Calculated properties

La2NiO4 (I4/mmm) | r2SCAN+U | total magnetic moment per atom: 0.0 Bohr magnetons per atom
CsV(SO4)2 (P-3) | r2SCAN+U | total magnetic moment per atom: 0.2 Bohr magnetons per atom